Calculated properties

Formula & Case & Functional & Remark & Result \\
\hline
anatase TiO$_{2}$ co-doped with 1 P on Ti and 1 N on O sites per 16 formula units & space group P1, fully optimized lattice, most stable atomic arrangement found, axes referred to ideal anatase with a ≤ b & PBEsol & not checked against measurements; includes local shifts around the defects & mean polar off-centring of titanium along the a axis 0.032 Å; average Ti polar off-centering along b 0.005 Å; mean Ti polar displacement ⟨u$_{c}$⟩ 0.018 Å \\
hydroxylated wurtzite ZnO(10-10), with 3.0 terminal OH, 3.0 bridging OH and 3.0 H2O per nm² & N atom (in C4H13N2Si; bonded to 2 C and Si; accepting an H bond from O) of the adsorbed product of the step O-H* + SiH(NMe2)3 → O-SiH(NMe2)2* + HNMe2, coverage 0.75 per nm² & r2SCAN on r2SCAN+rVV10 geometries & the product may have lower forms & Q$_{Bader}$ of N (ground state) -1.49 e; final-state partial charge on N from Bader analysis, including the charge of the core hole -1.31 e; Bader electrons gained by the adsorbate upon core-hole creation (overestimates the charge transfer) 0.15 \\
zinc blende gallium arsenide & Ga antisite on the As site, M$_{tot}$ = 0 μ_B at q = 0, M$_{tot}$ = 1 μ_B at q = -1 & HISS & the spin is unsure; such values missed their lab check & vertical emission energy for recombination of a conduction band electron with the defect in charge state 0 0.49 eV; vertical electron photoionization energy of the defect in charge state -1 1.42 eV; E$_{em}$^vert (h⁺ capture, initial q = -1) 0.30 eV; E$_{opt}$ (vertical), hole photoionization to the valence band from charge 0 1.23 eV \\
Cl/Co(0001) with 4.8 Cl atoms nm⁻² adsorbed on the originally clean surface & removal of one surface atom as CoCl3(g), surface unit cell of 0.63 nm² & RPBE//r2SCAN+rVV10 & not checked against measurements; an upper bound & energy cost of removal at the easiest site found, with any ligands abstracted from the surface 4.76 eV \\
hydroxylated (101) face of α-cristobalite SiO$_{2}$ with 4.9 OH nm⁻² present as single silanols & band of the O-H stretch of weakly hydrogen-bonded OH bonded to Si (2 modes per cell) at the reacting site before the step B-O-H* + HfCl4 → B-O-HfCl3* + HCl (earlier: BCl3 binds at O-H and loses Cl as HCl, then H2O replaces the grafted group's Cl with OH, releasing HCl (twice)), 1.6 nm² supercell & r2SCAN+rVV10 & not checked against measurements & infrared band strength per cell for out-of-plane polarisation 8.8 km/mol \\
acidic Si–O hydrolysis (cluster: SiF$_{3}$-OSi(OH)$_{3}$, model for: SiO$_{2}$, etchant: aq. H$_{3}$O⁺) & 1 extra explicit H2O, 1 M etchant, associative mechanism & LC-ωPBE-D3(BJ)/SMD//B3LYP-D4 & this method missed its lab check; with so few waters the separated reactants lie too high, so the etchant seems too reactive & free energy of the pre-reaction complex with respect to the isolated reactants at 25 °C 31.2 kJ mol⁻¹; Gibbs free energy change at 25 °C from the separated reactants to transition state 1 (Si-O bond-forming step) 62.4 kJ mol⁻¹; relative Gibbs energy of intermediate 1 (adduct, 25 °C, separated reactants = 0) 58.6 kJ mol⁻¹; ΔG‡ of TS2 (2 H transfers) measured from the separated reactants at 25 °C 103.6 kJ mol⁻¹; relative free energy at 25 °C of the adduct formed as the second intermediate, with the sum of the isolated reactants set to zero 78.1 kJ mol⁻¹; Gibbs free energy of TS3 (Si-O bond cleavage) relative to the separated reactants at 25 °C 79.5 kJ mol⁻¹ \\
hydroxyl-covered monoclinic HfO$_{2}$($\bar{1}$11) with OH densities of 2.3 nm⁻² (terminal) and 2.3 nm⁻² (bridging) & surface O atom (bonded to H and Hf, and to Al of the adsorbate; 0.1 Å above the adsorbate-free surface's top heavy atom) beside the adsorbed product of the step O-AlMe(OiPr)* + H2O → O-Al(OH)(OiPr)* + CH4 (earlier: AlMe2(OiPr) monomer binds at O-H and loses Me as CH4), adsorption density 0.76 nm⁻² & r2SCAN on r2SCAN+rVV10 geometries & the product may have lower forms & Q$_{Bader}$ of O (ground state) -1.41 e; final-state partial charge on O from Bader analysis, including the charge of the core hole -0.90 e \\
Sc-doped stepped Rh(211) (one dopant atom on the Rh site 4.5 Å below the surface) & - & rev-vdW-DF2 & - & Δz of Sc from the topmost clean-surface atoms (positive outward) -4.53 Å; shift of Sc from its lattice site 0.02 Å; distance from the scandium atom to its nearest rhodium neighbor 2.70 Å; atoms-in-molecules (AIM) charge of scandium 1.43 e; maximum relaxation distance of any host atom 0.07 Å \\